Simulation summary

Crystal	Symmetry	Theory	Elastic constant (C44) [GPa]	Elastic constant (C55) [GPa]	Elastic constant (C66) [GPa]	Elastic constant (C15) [GPa]	Elastic constant (C25) [GPa]	Elastic constant (C35) [GPa]
monoclinic Al$_{7}$Co$_{2}$Mn$_{2}$	C2/m	r2SCAN meta-GGA	96.4	79.7	103	3.0	7.3	-1.5